Simulation summary

r²SCAN+D3(BJ) gives a sheet of CdI2-type MgBr2 (space group P-3m1) (3 layers) an ionisation energy of 7.7 eV. DFT (PBEsol) gives the (100) face of orthorhombic InBiO$_3$ (space group Pnma) (9.1 Å slab) an electron affinity (EA) of 4.2 eV. revPBE gives the (100) face of orthorhombic ordered Hf$_{0.25}$Ti$_{0.75}$ (space group Imm2) (7.5 Å slab) (remark: doubtful: it includes the strain energy of another functional's geometry) a surface energy per unit area of 1.8 J m⁻². PW91 gives a slab model of the (100) surface of Ni$_3$CoSi$_4$ (thickness ≈ 8 Å, indices referred to the ordered cell, Al substituted for the outermost Si) an average DOS within approximately ±0.2 eV of the Fermi level of 0.648 states/eV per atom. PBE+D3(BJ) predicts that As$_{Se}$ in hexagonal ordered InSe$_{0.5}$S$_{0.5}$ (space group P$\bar{6}$m2) (site fraction 1/8) (remark: doubtful: the moment doesn't fit the electron count, so bands are partly filled on this k-mesh) has a M$_{tot}$ per cell of 0.555 Bohr magnetons and a max. atomic spin moment m$_s$ of 0.055 Bohr magnetons. PBE+SOC gives orthorhombic ordered Ba$_{0.5}$Sr$_{0.5}$FCl (space group Imma) (remark: doubtful: it includes the strain energy of another functional's geometry) a ΔE$_{mix}$ vs. P4/nmm BaFCl and P4/nmm SrFCl of 11.76 meV per atom. HSE06 hybrid DFT predicts that B$_{Si}$ in orthorhombic SiSe$_2$ (space group Ibam) (8.33% B doping) has a calculated largest spacing between adjacent energy levels near the Fermi level of 1.779 eV, a calculated HOMO-LUMO gap of 0.375 eV, a M$_{tot}$ per cell of 1 Bohr magnetons and a max. atomic spin moment m$_s$ of 0.132 Bohr magnetons. Experimentally, undoped SiSe2 (phase not stated) has a band gap of 2.4 eV. DFT (PBEsol) gives the (10-10) surface of MoNbAs2 (space group P-3m1) (11.5 Å film) an average DOS within approximately ±0.2 eV of the Fermi level of 0.561 states/eV per atom. DFT (PBE) predicts that SnGe2Se2Te (space group P3m1) has a formation enthalpy of -0.2 eV/atom. r2SCAN meta-GGA gives cubic Ir$_3$Co (space group Pm$\bar{3}$m) a polycrystalline shear wave velocity of 3.239 km s⁻¹ and a Debye temperature from elastic wave velocities of 451.3 K. r2SCAN meta-GGA predicts that triclinic SnSiGeO$_6$ (space group P1) has a lattice parameter a of 4.881 Å, a unit cell dimension b of 5.184 Å and a lattice parameter c of 5.748 Å. DFT (PBE) gives a neutral Hf-on-Zr antisite in HfZrAl (space group Ima2) (24-atom cell, from the pure elements) (remark: doubtful: it includes the strain energy of another functional's geometry) an energy of formation of 0.0 eV. RPBE gives the (100) surface of HfCoNiSi2 (space group I-4m2) (7.5 Å film) an average DOS within approximately ±0.2 eV of the Fermi level of 0.746 states/eV per atom. DFT (PBEsol) gives a neutral I vacancy in CsRbI2 (space group P4/mmm) (32-atom cell) (remark: doubtful: the moment doesn't fit the electron count, so bands are partly filled on this k-mesh) a M$_{tot}$ per cell of 0.756 Bohr magnetons and a max. atomic spin moment m$_s$ of 0.006 Bohr magnetons. DFT (PBEsol) predicts that t-ZrO$_2$ (remark: doubtful: it includes the strain energy of another functional's geometry) has a formation enthalpy of -3.5 eV/atom. When ZrO2 (α, monoclinic, P21/c) is measured, the formation enthalpy is -263.04 kcal/mol (single crystal, 298.15 K). DFT (PBE) predicts that Pb substituting for Al (3-fold site) in Al5GaN4P2 (space group P31m) (6.67% Pb) (remark: doubtful: the moment doesn't fit the electron count, so bands are partly filled on this k-mesh) has a M$_{tot}$ per cell of 0.785 Bohr magnetons and a max. atomic spin moment m$_s$ of 0.102 Bohr magnetons.